According to PBEsol+D4, H3SBr (R3m, rhombohedral) (uniaxial strain ∥ [1-100]: +1.5%) has a volume of 14.3 Å^3/atom.
At the GGA-PBEsol level, HfTaW4 (Cmmm, orthorhombic) shows a room-temperature resistivity of 7.2 μΩ-cm.
At the GGA-PBEsol level, Y2Ir2In (Immm, orthorhombic) (biaxially strained by +3% in the (100) plane) shows a mean density of states in a window of roughly ±0.2 eV centred on E_F of 0.669 states/eV per atom, a strain energy E_s of 16.94 meV/atom and an average in-plane stress (tensile positive) of 3.968 GPa.
At the RS-DDH level, ordered Rb0.5K0.5AuSe0.5S0.5 (Amm2, orthorhombic) shows a calculated electronic band gap of 3.37 eV.
At the HSE level, Zr3Ti6CN2 (C2/m) (+2.4% biaxial strain in the (001) plane) shows a calculated electronic band gap of 0.00 eV.
At the HISS level, Sr3PbO4 (Amm2, orthorhombic) (+4.5% equibiaxial strain in (100), other strain components zero) shows a calculated electronic band gap of 3.29 eV.
At the r²SCAN level, AgCdPO4 (I-4, tetragonal) shows a density ρ of 4.737 g/cm³, a ⟨d_NN⟩ of 1.751 Å, a lattice parameter along the a axis of 5.454 Å, a unit-cell parameter c of 7.431 Å and an average nearest-neighbor distance at the 4-coordinate Ag site of 2.359 Å.
At the HSE level, Sc2ZnGeO6 (R-3, rhombohedral) shows a calculated electronic band gap of 5.56 eV.
According to HSE, Ti2VRh9 (P-3m1) has a mean density of states in a window of roughly ±0.4 eV centred on E_F of 0.499 states/eV per atom, an ω_max(Γ) of the simulation cell of 279.7 cm-1 and an enthalpy of mixing ΔH_mix from the Pm-3m end members TiRh3 and VRh3 of -7.779 meV/atom.
At the GGA-PBEsol level, Ca4Zn2Ni3Ru (Cm, monoclinic) shows a volume of 18.7 Å^3/atom.
At the DFT-LDA level, Y3ZnCd2In6 (C2/m, monoclinic) shows a mean density of states in a window of roughly ±0.4 eV centred on E_F of 0.390 states/eV per atom.
According to BLYP, Pd3Si2 (R-3m, rhombohedral) (biaxially strained by -1.2% in the (0001) plane) has a mean density of states in a window of roughly ±0.2 eV centred on E_F of 0.431 states/eV per atom.